DFT results

## CuAu3(100) contact on AgInTe2(001)
r²SCAN+rVV10 with HSE06 band edges results
remark: this method failed a lab check: a barrier's change between two metals on one substrate
electron Schottky barrier: 0.520 eV
hole Schottky barrier: 0.277 eV